Simulation summary

r²SCAN predicts that Mn replacing Ti in TiCuAl5 in R3m, rhombohedral (1 of 4 replaced) (remark: doubtful: it includes the strain energy of another functional's geometry) has a ΔE_sub of -0.09 eV.
LAK predicts that the (11-20) surface of Al2NP in R3m (8.7 Å film) has a calculated direct gap Eg,dir of 1.619 eV.
r²SCAN predicts that the (11-20) surface of AuCrTe2 in R-3m (5.9 Å film) has a net spin moment of 0.75 μB/atom.
r²SCAN predicts that the neutral Fe vacancy (next to 10 Fe and 4 Pd) in MnFe5Pd2 in Pmmm, orthorhombic (supercell size: 32 atoms, reference: pure elements) has an E_form of 1.42 eV.